FeAt3O9 in P63 was studied in r2SCAN, where its mean Bader basin volume (Fe) equals 7.5 Å³, its mean Bader basin volume (At) equals 15.8 Å³ and its mean Bader basin volume (O) equals 14.2 Å³.

Within r2SCAN+U+rVV10, WTl₂Br₆ in #87 is found to have a mean Bader basin volume (Tl) of 31.0 Å³, a mean Bader basin volume (W) of 14.3 Å³ and a mean Bader basin volume (Br) of 32.9 Å³.

Within r2SCAN+U, Li6CuCl8 in I4/mmm is found to have a mean Bader basin volume (Li) of 3.6 Å³, a mean Bader basin volume (Cu) of 10.5 Å³ and a mean Bader basin volume (Cl) of 29.3 Å³.

B1 LuN was studied in r2SCAN, where its mean Bader basin volume (Lu) equals 12.1 Å³ and its mean Bader basin volume (N) equals 14.5 Å³.

Within r2SCAN+U+rVV10, VK₂Cl₄F₂ in #12 is found to have a mean Bader basin volume (K) of 20.2 Å³, a mean Bader basin volume (V) of 7.6 Å³, a mean Bader basin volume (Cl) of 29.8 Å³ and a mean Bader basin volume (F) of 16.2 Å³.

C₁₆H₁₉OP in #7 was studied in r2SCAN+rVV10, where its mean Bader basin volume (C) equals 11.3 Å³, its mean Bader basin volume (H) equals 6.6 Å³, its mean Bader basin volume (P) equals 5.0 Å³ and its mean Bader basin volume (O) equals 19.2 Å³.

Within r2SCAN, Al₇AgLa₂ in #115 is found to have a mean Bader basin volume (La) of 23.8 Å³, a mean Bader basin volume (Ag) of 26.1 Å³ and a mean Bader basin volume (Al) of 19.7 Å³.

Within r2SCAN+rVV10, SbN2H6F5 in Pnma is found to have a mean Bader basin volume (Sb) of 17.8 Å³, a mean Bader basin volume (N) of 11.1 Å³, a mean Bader basin volume (H) of 1.9 Å³ and a mean Bader basin volume (F) of 14.3 Å³.

Within r2SCAN, Rh₇Tm₄Ge₆ in #229 is found to have a mean Bader basin volume (Tm) of 13.8 Å³, a mean Bader basin volume (Rh) of 18.1 Å³ and a mean Bader basin volume (Ge) of 16.9 Å³.

Within r2SCAN, Ag₅Ir₂La₄ in #10 is found to have a mean Bader basin volume (La) of 22.6 Å³, a mean Bader basin volume (Ir) of 24.8 Å³ and a mean Bader basin volume (Ag) of 26.5 Å³.

ordered Ta₀.₅Nb₀.₅Mo₇ in #65 was studied in r2SCAN, where its mean Bader basin volume (Ta) equals 15.1 Å³, its mean Bader basin volume (Nb) equals 14.2 Å³ and its mean Bader basin volume (Mo) equals 16.1 Å³.

Within r2SCAN, CuY₃ in #62 is found to have a mean Bader basin volume (Y) of 25.2 Å³ and a mean Bader basin volume (Cu) of 35.0 Å³.

NiYLa in #11 was studied in r2SCAN, where its mean Bader basin volume (La) equals 31.8 Å³, its mean Bader basin volume (Y) equals 23.5 Å³ and its mean Bader basin volume (Ni) equals 25.4 Å³.

Within r2SCAN, ReKO₄ in #88 is found to have a mean Bader basin volume (K) of 19.5 Å³, a mean Bader basin volume (Re) of 11.0 Å³ and a mean Bader basin volume (O) of 17.7 Å³.

Al₄Pt₃La₂Si in #115 was studied in r2SCAN, where its mean Bader basin volume (La) equals 21.3 Å³, its mean Bader basin volume (Pt) equals 32.6 Å³, its mean Bader basin volume (Al) equals 7.7 Å³ and its mean Bader basin volume (Si) equals 23.9 Å³.

Zn₈Rh₃ in #12 was studied in r2SCAN, where its mean Bader basin volume (Rh) equals 17.5 Å³ and its mean Bader basin volume (Zn) equals 12.0 Å³.

Within r2SCAN, CuLi₃S₂ in #72 is found to have a mean Bader basin volume (Li) of 3.6 Å³, a mean Bader basin volume (Cu) of 18.2 Å³ and a mean Bader basin volume (S) of 33.6 Å³.

Within r2SCAN, Rh3PtGe2 in Pmc21 is found to have a mean Bader basin volume (Rh) of 15.0 Å³, a mean Bader basin volume (Pt) of 17.1 Å³ and a mean Bader basin volume (Ge) of 11.6 Å³.

Within r2SCAN, Sc5Sb2P in Pnma is found to have a mean Bader basin volume (Sc) of 13.6 Å³, a mean Bader basin volume (Sb) of 37.1 Å³ and a mean Bader basin volume (P) of 30.2 Å³.

Ca₂Sr₇Ba₃ in #65 was studied in r2SCAN, where its mean Bader basin volume (Ba) equals 50.0 Å³, its mean Bader basin volume (Sr) equals 57.1 Å³ and its mean Bader basin volume (Ca) equals 71.2 Å³.

ZrHf₂C₂ in #166 was studied in r2SCAN, where its mean Bader basin volume (Hf) equals 17.8 Å³, its mean Bader basin volume (Zr) equals 11.7 Å³ and its mean Bader basin volume (C) equals 14.4 Å³.

Within r2SCAN+rVV10, Np₂KRb₃Se₆ in #12 is found to have a mean Bader basin volume (Rb) of 29.4 Å³, a mean Bader basin volume (K) of 20.8 Å³, a mean Bader basin volume (Np) of 21.1 Å³ and a mean Bader basin volume (Se) of 39.8 Å³.

Within r2SCAN, Pt₉ZrMg₂ in #123 is found to have a mean Bader basin volume (Mg) of 5.0 Å³, a mean Bader basin volume (Zr) of 11.2 Å³ and a mean Bader basin volume (Pt) of 18.3 Å³.

Ru₂MgO₈ in #1 was studied in r2SCAN+rVV10, where its mean Bader basin volume (Mg) equals 5.1 Å³, its mean Bader basin volume (Ru) equals 11.4 Å³ and its mean Bader basin volume (O) equals 17.3 Å³.